DFT results

Task: estimate the r2SCAN result for the (001) surface of Ti2MoAu2 in I4/mmm (remark: on (001), next to Au).
Answer: H2O dissociation barrier starting from the gas-phase molecule at the r2SCAN level 0.92 eV, dissociation barrier of adsorbed H2O (r2SCAN) 1.22 eV, transition-state energy E_TS for dissociative adsorption of H2O (r²SCAN) 0.92 eV and r²SCAN co-adsorption energy of adjacent H2O fragments 0.32 eV

Q: What does the study of a molecule's splitting in DFT (r²SCAN, on a path from the gas that only a learned potential relaxed) give for the Pb2MgZn7Sn2O8(0 0 1) surface in P1 (remark: on the MgO side of (001))?
A: The H2O dissociation barrier starting from the gas-phase molecule at the r2SCAN level is 0.00 eV.